Computed values

Co3Ga2In2 (space group R-3m); N12; density of electronic states g(E) within roughly 0.2 eV on either side of the Fermi level: 0.861 states/eV per atom
Sn2Hg2SeTe3 (space group R-3m); BEEF-vdW; density of electronic states g(E) within roughly 0.2 eV on either side of the Fermi level: 0.344 states/eV per atom
K2NbCl2Br4 (space group C2/m), at 1 GPa; GGA-PBEsol; density of electronic states g(E) within roughly 0.2 eV on either side of the Fermi level: 0.919 states/eV per atom
FeRuIr4 (space group P2/m); r²SCAN; density of electronic states g(E) within roughly 0.2 eV on either side of the Fermi level: 0.969 states/eV per atom; DOS spin polarization near E_F: 15.79 %; maximum local spin moment: 3.081 Bohr magnetons
TiTaCo6 (space group Fm-3m); vdW-DF2; density of electronic states g(E) within roughly 0.2 eV on either side of the Fermi level: 1.185 states/eV per atom; Voigt–Reuss–Hill shear modulus: 106.8 GPa; isotropic Young's modulus in the Voigt–Reuss–Hill (VRH) scheme: 271.5 GPa; c11: 294.8 GPa; c12: 149.0 GPa; c44: 137.9 GPa
palladium sulfide (space group P63/mmc), -2% biaxial strain in the (0001) plane; r²SCAN; density of electronic states g(E) within roughly 0.2 eV on either side of the Fermi level: 0.494 states/eV per atom; energy difference ΔE with respect to the unstrained lattice: 6.244 meV atom⁻¹; mean in-plane stress σ_∥ (positive = tensile): -3.116 GPa
CdMoF6 (space group R-3), on the lattice of ZnMoF6; LDA; density of electronic states g(E) within roughly 0.2 eV on either side of the Fermi level: 0.875 states/eV per atom; DOS spin polarization near E_F: 100 %; maximum local spin moment: 1.580 Bohr magnetons
MoNi5 (space group P-62m), at 20 GPa; LDA (VWN); density of electronic states g(E) within roughly 0.2 eV on either side of the Fermi level: 1.058 states/eV per atom
Ag3BiSe4 (space group I-42m); LDA; density of electronic states g(E) within roughly 0.2 eV on either side of the Fermi level: 0.600 states/eV per atom
LaZn2GaAl (space group Imm2), +1% biaxial strain in the (001) plane; HSE; density of electronic states g(E) within roughly 0.2 eV on either side of the Fermi level: 0.250 states/eV per atom
C2Si3 (space group Imma), at 1.5 GPa; AM05 (remark: doubtful); density of electronic states g(E) within roughly 0.2 eV on either side of the Fermi level: 0.171 states/eV per atom
Sr2Fe3O5 (space group Immm); GGA-PBEsol; density of electronic states g(E) within roughly 0.2 eV on either side of the Fermi level: 0.404 states/eV per atom; DOS spin polarization near E_F: -70.00 %; maximum local spin moment: 3.404 Bohr magnetons